Calculated properties

rSCAN run on Ir2PtNiSi4 in Pm (remark: doubtful: it includes the strain energy of another functional's geometry) finished: ΔEf = -0.67 eV per atom
DFT (r2SCAN) run on Sn2P in I41/amd, tetragonal, (001) biaxial strain, ε∥ = +2.25%, ε⊥ = 0 finished: average DOS within approximately ±0.2 eV of the Fermi level = 0.362 states/eV per atom